First-principles data

monoclinic SnCdAg2SeS3 (space group Cm) by r2SCAN+rVV10 → shear modulus G 12.7 GPa, elastic modulus (E) 35.6 GPa, Poisson's coefficient ν 0.40, D_calc 5.18 g/cm3, bulk modulus B 57.4 GPa, universal anisotropy factor AU 1.2
tetragonal CuSr2NSe (space group P4/mmm) by r2SCAN shifted to the HSE06 gap → ordinary-ray index of refraction at a wavelength of 589 nm 2.63, c-axis refractive index at 589 nm 3.07
orthorhombic C4H4Mo2N2O6 (space group Pbca) by HSE06 → theoretical minimum vertical gap between the valence and conduction bands 2.13 eV, theoretical Eg^SOC 2.13 eV
trigonal RhBiSrO6 (space group P-31c) by HSE06 → conduction-band effective mass 2.20 m₀
trigonal Ir2Ni (space group P-3m1) by r2SCAN → DOS at the Fermi level (SOC included) 1.09 per eV per atom, cohesive energy with SOC 5.76 eV atom⁻¹
orthorhombic CuTiSi (space group Pnma) by r2SCAN → interband ε2 at 3 eV 13, interband ε2 at 5 eV 11
moëloite (Pb6Sb6S17) by r2SCAN → me*[001] 0.27 m₀, electron effective mass me* along the a direction 0.80 m₀, electron effective mass along the b axis 0.82 m₀
hexagonal Cu3Pt2Sr (space group P6/mmm) by r2SCAN → reflectivity (450 nm) 48 %, reflectivity (550 nm) 51 %, reflectivity (633 nm) 57 %, reflectivity (650 nm) 59 %
tetragonal Cu8Ni4Y (space group I4/mmm) by r2SCAN → mean atoms-in-molecules (AIM) charge on Y 1.79 e, mean atoms-in-molecules (AIM) charge on Ni -0.26 e, mean atoms-in-molecules (AIM) charge on Cu -0.09 e
CrRu5Ir6 (space group Cmmm) by r2SCAN → NN Ru–Ru separation 2.65 Å, distance between the nearest ruthenium and iridium atoms 2.67 Å, distance between the nearest chromium and iridium atoms 2.68 Å
rhombohedral Sc3PtNa3O8 (space group R-3m) by r2SCAN → E_f -2.63 eV atom⁻¹
cubic HgLi3 (space group Fm-3m) by r2SCAN → elastic tensor component C11 29.4 GPa, elastic tensor component C12 26.0 GPa, elastic tensor component C44 21.1 GPa